First-principles data

clean (110) surface of molybdenum, reaction GaMe3 → C3H8Ga* + H* (by C-H scission; GaMe3 = trimethylgallium), in-plane cell area 1.12 nm²
functional: r2SCAN+rVV10
Bader charge on the reacting Mo atom in the transition state: 0.35 e
Bader charge on the reacting C atom in the transition state: -0.60 e
Bader charge on the reacting H atom in the transition state: -0.26 e